Simulation summary

Calculations on the (11-20) rhombohedral TlAuP2 surface [R3m] (film 4.0 angstroms in thickness) with DFT-PBEsol yield a DOS near E_F (about ±0.2 eV) of 0.494 states/eV per atom.

Calculations on Sc substituting for Ti in TiB [Pnma] (1 in 16) with DFT-r2SCAN yield a DOS near E_F (about ±0.4 eV) of 0.503 states/eV per atom.

With DFT (LDA), we obtain for the (11-20) surface of K2Pb2PSb [P3m1] (8.9 Å film) an ionization potential of 3.8 eV.

Calculations on the (111) cubic Al3Co surface [Pm-3m] (film 10.8 angstroms in thickness) with DFT-r2SCAN (remark: doubtful: it includes the strain energy of another functional's geometry) yield a surface energy per unit area of 0.9 J/m^2.

With PET-OMat-S (machine-learned potential), we obtain for the (001) monoclinic TiIrSi2 surface [P2_1/m] (film 12.0 angstroms in thickness) a surface energy per unit area of 1.8 J/m^2.

With DFT-HSE06, we obtain for the (11-20) surface of InAlPAs [R3m] (6.1 Å film) a calculated minimum direct band gap of 1.221 eV.

Calculations on Y2ScSb3 [Immm] with DFT (LDA) yield a DOS near E_F (about ±0.4 eV) of 0.189 states/eV per atom.

Calculations on the (110) surface of TiNiSi [F-43m] (7.8 Å film) with DFT-PBEsol yield an E_vac − E_CBM of 4.0 eV.

With DFT-PBE, we obtain for the (010) monoclinic ordered Sn0.5Ge0.5 surface [P2_1/m] (hydrogen-terminated film, 8.8 Å thick) a distance between the slab's top and bottom atomic planes, not counting H of 6.746 Å and a shortest distance between non-H atoms of 2.478 Å.

Calculations on the (100) tetragonal tin(IV) oxide surface [I4/m] (film 10.8 angstroms in thickness) with DFT-PBE yield a mean nearest-neighbor separation of 2.062 Å, a film thickness t from the outermost nuclear positions of 10.48 Å and a minimum distance between any two atoms of 2.019 Å.

Calculations on the (001) cristobalite-type germanium(IV) oxide surface [P4_12_12] (film 10.8 angstroms in thickness) with DFT-r2SCAN yield a mean nearest-neighbor separation of 1.722 Å, a film thickness t from the outermost nuclear positions of 9.993 Å and a minimum distance between any two atoms of 1.628 Å.

Calculations on Ga2Al3As4Sb [R3m] with DFT-r2SCAN yield a calculated energy band gap of 0.5 eV.

Calculations on tetragonal AgPt [P4/mmm] with SevenNet-l3i5 (machine-learned potential) yield a bulk modulus B_0 of 154 GPa.

Calculations on PtZnO2 [P4/nmm] with DFT (LDA) yield a calculated minimum direct band gap of 0.780 eV.

Calculations on neutral interstitial hydrogen in monoclinic YSc2Al3N6 [C2] (36-atom simulation cell) with DFT-PBEsol yield a calculated maximum bandgap in the neighbourhood of the Fermi energy of 0.866 eV and a calculated energy gap between occupied and unoccupied states of 0.000 eV.

With DFT-PBEsol, we obtain for the (11-20) trigonal Si3CGe2 surface [P3m1] (film 5.5 angstroms in thickness) a WF of 4.8 eV.